## (001) β-BMn surface, 4.1 Å film
r²SCAN results
remark: doubtful
work function: 4.64 eV